Simulation summary

| Compound | Space group | Functional | Remark | Result |
|---|---|---|---|---|
| La8As4PSe3 | R-3m | r2SCAN+rVV10 | - | field gradient Vzz (P) -0.46 ×10²¹ V/m²; field gradient's asymmetry (P) 0.00; field gradient Vzz (Se) 1.21 ×10²¹ V/m²; field gradient's asymmetry (Se) 0.72 |
| W2MoTe2Se4 | P-6m2 | r2SCAN+rVV10 | - | density 8.34 g/cm³ |
| BaPbCu2F8 | I422 | r2SCAN+U | - | volume 15 Å³ per atom |
| MnCu3 | I4/mmm | r²SCAN | metallic, and in good metals electrons carry most of the heat | bulk over shear modulus 2.22; longitudinal sound speed 5.12 km/s; transverse sound speed 2.72 km/s; mean sound speed 3.03 km/s; Debye temperature 391 K; minimum lattice thermal conductivity 1.1 W/(m K) |
| ScZr2Au | P4mm | r²SCAN | - | colour CIELAB (L*) 81; colour CIELAB (a*) 4; colour CIELAB (b*) 6; colour CIELAB (C*) 7 |
| RhPtZn | Pm | r²SCAN | - | resistivity times mean free path along worst axis 11.8 ×10⁻¹⁶ Ω m² |
| C8H6ClFO3 | P21 | r2SCAN+rVV10 | - | volume 11 Å³ per atom |
| BiMo2O7(O3) | P21/m | HSE | - | calculated least direct gap 3.47 eV; calculated band gap with spin-orbit coupling 3.19 eV |
| Ca2BiMnO6 | C2/m | HSE | - | calculated band gap 1.7 eV |
| Hf2ZrNi4Bi2Sb2 | I-42m | r²SCAN | - | electron density of states mass 2.0 m_e; effective density of conduction states at 300 K 7.2e+19 per cm³; distance to the next conduction band 0.00 eV; hole mass 0.99 m_e; hole density of states mass 1.6 m_e; effective density of valence states at 300 K 4.9e+19 per cm³ |
| VMnRu2 | P4/mmm | r²SCAN | - | interband ε2 (3 eV) 27; interband ε2 (5 eV) 11 |
| TmSI | Pmmn | r2SCAN+rVV10 shifted to the HSE06 gap | - | refractive index at long wavelengths 2.18; electronic permittivity 4.76; refractive index at 589 nm 2.28; birefringence at long wavelengths 0.093; birefringence at 589 nm 0.118; Abbe number 15 |
| Pt6CuZn3 | P21/m | r²SCAN | - | formation energy -0.4 eV per atom |
| SrPdCu2 | Pmmn | r²SCAN | - | resistivity times mean free path along worst axis 33.9 ×10⁻¹⁶ Ω m² |
| C12H19O4P | P21 | r2SCAN+rVV10 | - | electrons per atom (filled shells, O 2p) 4.9; band centre from the valence band top (filled shells, O 2p) -4.68 eV |
| Ba5Au2Zn | I4/mcm | r²SCAN | metallic, and in good metals electrons carry most of the heat | bulk over shear modulus 3.48; longitudinal sound speed 2.15 km/s; transverse sound speed 0.98 km/s; mean sound speed 1.11 km/s; Debye temperature 96 K; minimum lattice thermal conductivity 0.20 W/(m K) |
| LiNiPtO4 | Imma | r2SCAN+U | - | formation energy -1.2 eV per atom |
| PaBr3 | P-1 | r2SCAN+rVV10 | - | energy above hull 84 meV/atom; cohesive energy 4.38 eV/atom; density 5.74 g/cm³; formation energy with spin-orbit coupling -1.538 eV/atom |
| C4H12O14P2Zn | P-1 | r2SCAN+rVV10 shifted to the HSE06 gap | - | refractive index at long wavelengths 1.56; electronic permittivity 2.43; refractive index at 589 nm 1.57; birefringence at long wavelengths 0.098; birefringence at 589 nm 0.102; Abbe number 77 |
| Ac2Ni2Se | R-3m | r2SCAN+rVV10 | - | sizes of spin moments (with spin-orbit coupling, Ni) 0.28 μB; net spin moment (with spin-orbit coupling) 0.41 μB per formula unit |
| Hf5N4 | R-3m | HSE | - | calculated band gap 0.0 eV |
| K2Pa2S5 | Cmce | r2SCAN+rVV10 | - | energy above hull 0.0 meV/atom; cohesive energy 5.29 eV/atom; density 5.27 g/cm³; formation energy with spin-orbit coupling -1.856 eV/atom |
| Ni2Ru2Rh | C2/m | r²SCAN | - | plasma frequency 4.74 eV; rms Fermi velocity 3.18 ×10⁵ m/s; resistivity times mean free path 7.68 ×10⁻¹⁶ Ω m²; lowest plasma frequency 3.90 eV; highest plasma frequency 5.23 eV; resistivity times mean free path along best axis 6.59 ×10⁻¹⁶ Ω m² |
| NaLiSr2H6 | Fm-3m | r²SCAN | - | energy above hull 75 meV/atom; cohesive energy 2.51 eV/atom; density 2.87 g/cm³ |
| SrCoC | P21/c | r²SCAN | - | wavelength (dip in reflectance) 720 nm; reflectance (dip in reflectance) 41 % |
| SrCaAg2Zn2 | P-3m1 | r²SCAN | - | field gradient Vzz (Sr) -3.61 ×10²¹ V/m²; field gradient's asymmetry (Sr) 0.00; quadrupole coupling size (Sr) 26.6 MHz; highest NQR line (Sr) 4.44 MHz; field gradient Vzz (Ag) 7.17 ×10²¹ V/m²; field gradient's asymmetry (Ag) 0.00 |
| La2O2(CN2) | P63/mmc | r²SCAN | - | shear modulus 18.1 GPa; Young's modulus 51.3 GPa; Poisson ratio 0.42; density 4.99 g/cm³; hydrostatic bulk modulus 105 GPa; universal anisotropy index 11 |
| Y2MgRhO6 | P21/c | r²SCAN | - | electron mass (along b) 7.3 m_e; electron mass (at 8° from c) 14 m_e |
| CuCo5Se8 | F-43m | r²SCAN | - | plasma frequency 1.89 eV; rms Fermi velocity 3.14 ×10⁵ m/s; resistivity times mean free path 45.9 ×10⁻¹⁶ Ω m²; spin polarisation of current 99 % |
| La3Ga2Ge2 | C2/m | r²SCAN | - | electrons per atom (filled shells, La 5d) 2.1; band centre from the Fermi level (filled shells, La 5d) -1.86 eV; electrons per atom (filled shells, La 4f) 0.1; band centre from the Fermi level (filled shells, La 4f) -1.29 eV; electrons per atom (filled shells, Ga 4s) 1.0; band centre from the Fermi level (filled shells, Ga 4s) -6.75 eV |
| CaMgGe | Pnma | r²SCAN | - | bulk modulus 51 GPa |
| Cu2TiGa | Fm-3m | r²SCAN | - | mean Bader charge (Cu) -0.61 e; mean Bader charge (Ti) 1.35 e; mean Bader charge (Ga) -0.13 e |